the gas-phase dissociative ionization e⁻ + PtBr3 → PtBr2 + Br⁺ + 2 e⁻ was studied in PBE0-D3(BJ)//ωB97X-D3(BJ) (remark: not checked against measurements), where its thermochemical onset at 0 K equals 13.38 eV.
Within HISS, Al_Zn + H near the interface of amorphous HfO₂ on amorphous InGaZn₄O₇ (within non-crystalline InGaZn₄O₇, 0.1 Å from interface no. 1) (remark: one site in one model; not checked against measurements) is found to have a detachment energy of hydrogen as a free atom when the Fermi level lies at the valence band edge of amorphous InGaZn₄O₇ of 5.92 eV, a H binding energy with EF at midgap of a-InGaZn₄O₇ (free-atom reference, positive = bound) of 4.22 eV and an Eb(H) at EF = EC of a-InGaZn₄O₇ (vs. free H atom, Eb > 0 means bound) of 2.53 eV.
the surface reaction HN(CH₃)₂_ads → N(CH₃)₂_ads + H_ads on single-crystal Ir(111) was studied in rev-vdW-DF2, where its dTS(N-H), breaking bond equals 1.62 angstrom, its ν‡ (magnitude of the imaginary frequency, fixed slab) equals 889 cm-1, its transition-state net Bader charge of the adsorbate equals -0.02 e and its E_ZPE(TS) − E_ZPE(IS) equals -0.26 eV.
Within transition-state theory on rev-vdW-DF2//r2SCAN+rVV10 (no better than guessing on published processes), the initial uptake of tetrakis(tert-butoxo)hafnium after the inhibitor 3-hexyne (100 Pa; a full layer wherever it stays) on bare Cu(111) versus amorphous HfO2 with 6.7 OH per nm² (precursor at 10 Pa) (remark: this method missed its lab check on sticking probabilities; first steps on ideal surfaces, not a film's selectivity; one patch of a glass that a learned potential made; the limits are for a further step that takes 1 s or no time; this approach missed its lab check on selectivity; uptake on Cu(111) is rough) is found to have a lower bound on the uptake rate on Cu(111) relative to that on HfO₂ at 350 °C, as log10 of -9.4 and an upper limit of the common logarithm of the uptake rate on Cu(111) divided by that on HfO₂, 350 °C of -5.1.
Randomly distributed B interstitials in titanium (Ti) [#194] (defect-to-lattice-site ratio 12.0:100) was studied in r2SCAN on PBEsol geometries (remark: the lattice partly rebuilt itself on relaxing; a cell changed shape, which a film might not allow), where its approximate Ti share of the projected DOS at the Fermi level equals 99 % and its approximate B share of the projected DOS at the Fermi level equals 1 %.
Within r2SCAN+rVV10 with PBEsol's Born charges and ε∞, rutile-type TiO₂ with 2 substitutional Al on the Ti sublattice and 1 vacancy on the O sublattice per 16-formula-unit cell (coherent (110) epitaxy on SnO₂, most stable of the configurations tested, P1, ideal rutile setting with a ≤ b, single-domain state at 0 K, strain held fixed) (remark: this method missed its lab check; the rutile cell can't hold a distortion that may lower it; for one orientation of the dopants; the cell is polar, so this may be a frozen ferroelectric's response; r2SCAN+rVV10 missed a lab check of how strain shifts anatase's soft mode; undoped rutile TiO2 comes out much too soft) is found to have an out-of-plane induced polarization at 1 MV/cm (softer sense) of 3.26 μC/cm2 and an out-of-plane Wst at 1 MV/cm (softer field polarity) of 1.63 J/cm³.
Within ωB97M-V//ωB97X-D3(BJ), gaseous Os(OH)2 (name: dihydroxoosmium) (remark: a ground state's spin is unsure; not a one-electron transition, so may not be a spectrum's first strong band) is found to have a weight of Os-centered 5d orbitals in the vertical-ionization hole orbital of 99 % and a r_rms of the orbital vacated on vertical ionisation of 1.1 angstrom.
The etch step (*Ge)2(*SiCl)SiCl + Cl(g) → (*Ge)2SiCl2 + *SiCl• (Cl• breaking the Si-Si dimer bond; Ge in place of two of the site's Si neighbours) on Si(100)-(2×1) slab fully Cl-capped at the dimers, one Cl per dimer atom (1.18 nm² surface cell) was studied in rev-vdW-DF2//r2SCAN+rVV10 (remark: r2SCAN+rVV10 missed its lab check on barriers; a structure isn't fully relaxed; its electronic state is in doubt; other bonds change too; semilocal DFT tends to lower or remove radicals' barriers; the etchant has already bound at the start; the path was followed in a higher electronic state; the saddle may be that of another motion), where its forward activation barrier from an intermediate state equals 0.16 eV and its overall energy barrier (largest energy rise from any state to any later state) equals 0.16 eV.
Within r2SCAN-D4//ωB97X-D3(BJ), the gas-phase oxidative addition of SiH₂Cl₂ to RhH(CO)₃ to form RhH(SiH₂Cl)Cl(CO)₃ (remark: the same calculation in ωB97M-V missed its lab check on transition metals' reaction enthalpies) is found to have an enthalpy change of the reaction at 298 K of 2.8 kJ/mol.
Within r2SCAN on r2SCAN+rVV10 geometries, one H2O molecule in amorphous Si4O5N2 (remark: not checked against measurements; a learned potential made the glass; for the intact gas, which may also react with the glass) is found to have a solution energy E_sol at the lowest-energy site (gas-phase reference, negative = bound, median over 5 simulation cells) of -0.48 eV.
the reaction MoO2Br2* → MoO2Br* + Br* on Mo(110) precovered with 3.6 C2H5 per nm² (1.12 nm² cell) was studied in harmonic transition-state theory on RPBE//rev-vdW-DF2 (remark: the layer rearranges into a higher form than its reference, and a lower one may exist; the barrier may be too high, as the path starts above the reactants' lowest state; the saddle has no imaginary mode on a rigid slab; may be too fast, as any rise to the separated fragments isn't counted), where its log10 of the rate constant of the forward reaction in s⁻¹ at 200 °C equals 3.6, its log10 of the rate constant of the forward reaction in s⁻¹ at 300 °C equals 5.2 and its log10 of the rate constant of the forward reaction in s⁻¹ at 400 °C equals 6.2.
Ru on In's site in bixbyite In2O3 [Ia-3] (charge +2, spin 3/2, on the In site with 6 O at a mean 2.18 Å, about S6 symmetry, nucleus: In with 6 O at 2.11 to 2.24 Å, 3.85 Å from the atom with the most spin, mean of 6 alike) was studied in HSE (remark: the isotropic part lacks core polarization), where its A(¹¹⁵In) principal value (smallest in magnitude) equals 2.10 MHz, its intermediate-magnitude principal value of the ¹¹⁵In hyperfine tensor equals 2.14 MHz and its largest-magnitude principal value of the ¹¹⁵In hyperfine tensor equals 4.16 MHz.
Within ωB97M-V/SMD//B3LYP-D4, Si nitride Si-N scission by HF (Si(NH₂)₂F-NHSiH₃ cluster, aqueous phase) (extra explicit waters: 6, etchant: 1 M, mechanism: associative) (remark: this method missed its lab check) is found to have a relative Gibbs energy of intermediate 4 (adduct, 25 °C, separated reactants taken as zero) of -80.3 kJ/mol, a ΔG(TS5) vs. separated reactants (H transfer, 25 °C) of -46.7 kJ/mol, a Gibbs energy change from the separated reactants to the fifth intermediate (adduct) at 25 °C of -47.0 kJ/mol, a Gibbs energy of the sixth transition state relative to the separated reactants (H transfer, 25 °C) of -39.5 kJ/mol, a free energy of the sixth intermediate, an adduct, with respect to the isolated reactants at 25 °C of -40.6 kJ/mol and a Gibbs energy of the seventh transition state relative to the separated reactants (Si-N breaks, 25 °C) of -27.3 kJ/mol.
O at an interstitial site in low-density amorphous InGaZnO₄, ρ = 5.24 g cm⁻³ (site hosting a peroxide anion at net defect charge 0, cation–O distances 1.89 Å (Ga) and 2.11 Å (Zn) for one atom, 1.93 Å (Ga) and 2.18 Å (Zn) for the other) was studied in HSE06 (relaxed in HSE06) (remark: a learned potential made the glass; not checked against measurements, and a related check on crystals missed; one site in one model), where its (0/2−) CTL above the VBM equals 1.41 eV.
interstitial O at the Σ5 (210)[001] symmetric tilt grain boundary in L12 Al3Sc (one solute atom per 1.12 nm²) was studied in r²SCAN (remark: not checked against measurements), where its Δ(2γ_int) per solute atom in the Rice-Wang model, solute at its most stable site on either fracture surface (negative = embrittling) equals -0.79 eV, its W_sep(segregated) − W_sep(clean), solute at the lowest-energy site on either fracture surface equals -0.11 J m⁻² and its energy to transfer the solute from an interstitial site in bulk Al₃Sc to its most stable site on either fracture surface equals -1.51 eV.
Within PW6B95-D3(BJ)//ωB97X-D3(BJ), the gas-phase ligand exchange Pt(MeCp)(CH3)3 + SiH2I2 → Pt(MeCp)(CH3)2I + SiH2ICH3 (remark: not checked against measurements; part of the path wasn't followed, so the barrier may be higher) is found to have an enthalpy of activation at 298 K (singlet pathway, from separated reactants) of 123.6 kJ/mol.
Within GGA-PBEsol, the O adatom on the (111) surface of nickel (Ni) [#225] (surface: unreconstructed (557), step type: A, terrace width: 12.0 Å, step length per O: 7.3 Å, site: hcp hollow at step, coordination: 2 Ni (edge) + 1 Ni (terrace)) (remark: converged only to about 0.04 eV) is found to have a work-function shift Δφ with respect to the clean surface of 0.24 eV.
Within RPBE//rev-vdW-DF2, the reaction cyclo[C(CH(CH3)2)CHCH2C(CH3)CHCH]* → cymene* + H* on Ru(10-11) (cymene: p-cymene) (remark: not checked against measurements) is found to have a surface reaction energy ΔE, each adsorbate in its own cell of -0.75 eV.
The Cl(O) defect in monoclinic zirconium oxide [#14] (charge +2, spin 1/2, on the O site with 3 Zr at a mean 2.09 Å, about C1 symmetry, nucleus: Zr with 6 O at 2.03 to 2.20 Å and 1 Cl at 2.48 Å, 4.2 Å from the atom with the most spin) was studied in r2SCAN on HSE06 geometries (remark: this charge is never the stable one; the isotropic part is numerically unsure by about 3 MHz; the isotropic part lacks core polarization; in a test radical the isotropic part was over 25% off the all-electron value), where its isotropic component of the ⁹¹Zr hyperfine tensor equals 2.57 MHz.
Within HSE06 on r2SCAN geometries, K_i in a-SiCN:H ([H] = 21 at.%) (q = +1, midgap Fermi level, mean over the most stable site in each supercell) (remark: not checked against measurements; the glass is a bond-switching model; the guest binds to a flaw of the glass in some cells; the glass settled further in some cells) is found to have a formation energy with μ_K set to the energy of an isolated K atom of -1.73 eV.
Within r2SCAN+rVV10//rev-vdW-DF2, CHCHC adsorbed on Si-terminated TaSi2(10-12) (remark: the same calculation in rev-vdW-DF2 missed its lab check; the surface itself rearranges) is found to have a formation energy ΔEf with respect to gaseous CH₄ and H₂ of 2.97 eV.
the post-reaction complex of the ligand exchange TaI₅ + AlH₃ → TaHI₄ + AlH₂I in the gas phase (singlet state) was studied in PBE0-D3(BJ)//ωB97X-D3(BJ) (remark: not checked against measurements), where its enthalpy minus the summed enthalpies of the isolated reactants, all at 298 K equals -183.8 kJ/mol.
a free-standing (110) slab of polar orthorhombic (Pca21) HfO₂ with 8 cation layers (bulk P along [001], H₂O surface density of 3 per 36 Å² on each of the two faces) was studied in PBEsol on r2SCAN+rVV10 geometries (remark: not checked against measurements; sensitive to the arrangement of H), where its unsigned vacuum potential jump ΔV_vac between opposite faces equals 0.01 eV.
An O atom (bonded to 3 In; 3.70 Å from the defect) at interstitial H (charge -1; as H on metal; nearest metals In at 1.8 Å, In at 2.0 Å, Ga at 2.4 Å, In at 2.9 Å and In at 3.5 Å) in amorphous In-Ga mixed oxide with a molar In-to-Ga ratio of 3:1 was studied in r²SCAN (remark: such values missed their lab check; a learned potential made the glass; usually not the lowest form at this charge; includes a lasting rearrangement of the glass), where its ¹⁷O quadrupole coupling constant (C_Q) equals 6.07 MHz and its asymmetry parameter of the nuclear quadrupole interaction equals 0.08.
Au vacancy hopping in gold (Au) [#225] (path: a nearest-neighbour hop) was studied in GGA-PBEsol, where its migration energy ΔEm equals 0.64 eV.
Within ωB97X-D3(BJ), gaseous CHFBr2⁻ (doublet, in loosely held pieces, anion of: dibromofluoromethane) is found to have a Hirshfeld partial charge on carbon of -0.04 e, a Hirshfeld partial charge on hydrogen of 0.04 e, a Hirshfeld partial charge on fluorine of -0.10 e, a minimum Hirshfeld atomic charge q(Br) of -0.82 e, a most positive Br net atomic charge by Hirshfeld partitioning of -0.08 e and a Hirshfeld ρs(C) of 0.70.
A C atom (in C3H9Si; bonded to 3 H and Si, and to Al of the surface) of the adsorbed product of the step SiMe3(NMe2) → SiMe3* + NMe2* on bare AlN (101̄0) substrate (coverage 1.08 × 10¹⁴ cm⁻²) was studied in PBEsol ΔSCF on r2SCAN+rVV10 geometries (remark: not checked against measurements; the product may have lower forms), where its ΔEB(C 1s) relative to C bound to one Si and 3 H in gaseous (CH3)3SiN(CH3)2 equals -0.06 eV.
Within RPBE//rev-vdW-DF2, the reaction CoCp(CO)2(g) + 2/3 Si3H8(g) → CoSi2(s) + 5/2 C2H2(g) + 2 CO(g) + 8/3 H2(g) (remark: this method missed its lab check, putting depositions too far uphill) is found to have a reaction energy from total electronic energies of 4.94 eV, a Gibbs free energy of reaction at 200 °C and 1 bar partial pressure of each gas of 1.02 eV, a Gibbs free energy of reaction at 300 °C and 1 bar partial pressure of each gas of 0.29 eV and a Gibbs free energy of reaction at 400 °C and 1 bar partial pressure of each gas of -0.44 eV.
AsH2(tBu) adsorbed on bare Cu(111) (coverage 1.14 per nm², intact) was studied in vdW-DF2 (remark: the same calculation in r2SCAN+rVV10 missed its lab check), where its adsorption energy, negative when adsorption is favourable equals -0.59 eV.
The Mn(Si) defect in 4H-carborundum [#186] (4H polytype, charge -1, spin 2, on the quasi-cubic site of Si, about Cs symmetry, nucleus: C with 3 Si at 1.83 to 1.87 Å and 1 Mn at 2.01 Å, 2.01 Å from the atom with the most spin) was studied in r2SCAN on HSE06 geometries, where its net spin within the atom's Voronoi cell equals -0.005 electrons.
The reaction Ge2H6(g) → GeH3* + GeH3* (dissociative adsorption) at the two atoms of one dimer (bare Si and bare Si) on otherwise hydrogen-terminated silicon (001)-(2×1) with one germanium atom just below the adsorption site (2.36 nm² surface cell) was studied in rev-vdW-DF2//r2SCAN+rVV10 (remark: not checked against measurements), where its adsorption energy before reaction (negative if bound) equals -0.50 eV and its reaction energy ΔE, separated reactants → product equals -2.46 eV.
gaseous RhI (name: rhodium monoiodide) was studied in PBE0-D3(BJ)//ωB97X-D3(BJ) (remark: not checked against measurements; probably a little low, as the bonds to iodine come out too short), where its VEA equals 1.57 eV and its VDE of the anion equals 1.57 eV.